Computed values

When La₃Si₂O₇Cl₃ [P2₁, monoclinic] is calculated with r2SCAN shifted to the HSE06 gap, the long-wavelength refractive index is 1.82, the ε_inf is 3.30, the real refractive index (589 nm) is 1.84, the birefringence Δn at long wavelengths is 0.017, the birefringence at a wavelength of 589 nm is 0.018 and the Abbe's number is 55.

We ran r2SCAN shifted to the HSE06 gap on Ca₃GeSi₂O₉ [P-1, triclinic] and found that its long-wavelength refractive index is 1.64, its ε_inf is 2.70, its real refractive index (589 nm) is 1.66, its birefringence Δn at long wavelengths is 0.020, its birefringence at a wavelength of 589 nm is 0.021 and its Abbe's number is 62.

We ran r2SCAN shifted to the HSE06 gap on CuZnAuO₄ [Imma, orthorhombic] and found that its long-wavelength refractive index is 2.48, its ε_inf is 6.15, its real refractive index (589 nm) is 3.11, its birefringence Δn at long wavelengths is 0.676, its birefringence at a wavelength of 589 nm is 0.634 and its threshold energy for direct absorption of 1 per micrometer is 1.91 eV.

We ran r2SCAN+rVV10 shifted to the HSE06 gap on C₁₂H₂₂Br₂MgN₁₀O₆ [P-1, triclinic] and found that its long-wavelength refractive index is 1.73, its ε_inf is 2.98, its real refractive index (589 nm) is 1.77, its birefringence Δn at long wavelengths is 0.364, its birefringence at a wavelength of 589 nm is 0.418 and its Abbe's number is 22.